DFT results

At the LAK level, C1 Ge3 Sn2 (P3m1) (ε_biax = +1.2% in the (10-10) plane) shows a density of states N(E) averaged over approximately EF ± 0.2 eV of 0.090 states/eV per atom.
At the HSE06 level, GaWCN (P3m1) shows a density of states N(E) averaged over approximately EF ± 0.2 eV of 0.191 states/eV per atom and a mean carrier speed at the Fermi energy of 5.683 10⁵ m/s.
At the r²SCAN+D3(BJ) level, S3 Te1 V1 W1 (P3m1) shows a density of states N(E) averaged over approximately EF ± 0.2 eV of 0.244 states/eV per atom, a DOS spin polarization near EF of -12.30 % and a maximum spin magnetic moment on a single atom of 1.107 Bohr magnetons.
According to HSE06, Hf4CN2 (I-4m2) has a density of states N(E) averaged over approximately EF ± 0.2 eV of 0.467 states/eV per atom.
According to HSE06, Y2N (I41/amd) has a density of states N(E) averaged over approximately EF ± 0.2 eV of 0.819 states/eV per atom.
At the LDA level, C1 O1 Ta2 (P-3m1) shows a density of states N(E) averaged over approximately EF ± 0.2 eV of 0.359 states/eV per atom.
At the PBEsol level, Ga1 Rh1 Zn2 (P4/mmm) shows a density of states N(E) averaged over approximately EF ± 0.2 eV of 0.387 states/eV per atom, a mean carrier speed at the Fermi energy of 7.785 10⁵ m/s, a modulus of rigidity (Hill average) of 52.88 GPa, a Hill-averaged Young's modulus of 142.3 GPa, a single-crystal elastic constant C11 of 195.9 GPa and a single-crystal elastic constant C12 of 140.9 GPa.
At the LDA level, iridium monoboride (Cmcm) (fixed NiB cell) shows a density of states N(E) averaged over approximately EF ± 0.2 eV of 0.280 states/eV per atom and a mean carrier speed at the Fermi energy of 6.168 10⁵ m/s.
At the PBEsol level, As1 B3 In2 P4 (R3m) shows a density of states N(E) averaged over approximately EF ± 0.2 eV of 0.237 states/eV per atom.
According to HISS, Ag1 Cd2 Zn1 (P4mm) has a density of states N(E) averaged over approximately EF ± 0.2 eV of 0.209 states/eV per atom and a mean carrier speed at the Fermi energy of 14.25 10⁵ m/s.
At the revTPSS level, Pd1 Sn2 (Fm-3m) (ε_[001] = +1.5%, uniaxial) shows a density of states N(E) averaged over approximately EF ± 0.2 eV of 0.392 states/eV per atom, a mean carrier speed at the Fermi energy of 9.538 10⁵ m/s, an energy relative to the unstrained structure of 0.604 meV atom⁻¹ and a uniaxial normal stress (compression negative) of 0.805 GPa.
At the LDA level, vanadium disulfide (R-3m) (remark: not the ground state; doubtful) shows a density of states N(E) averaged over approximately EF ± 0.2 eV of 0.783 states/eV per atom and a mean carrier speed at the Fermi energy of 2.847 10⁵ m/s.